Simulation summary

1. Sn3As2S6 (space group P-3, trigonal): HISS theoretical band gap 1.1 eV
2. vacancy-ordered double perovskite K2TiCl6 (space group Fm-3m), (111) surface, 5.6 Å film: GGA-PBEsol theoretical band gap 2.3 eV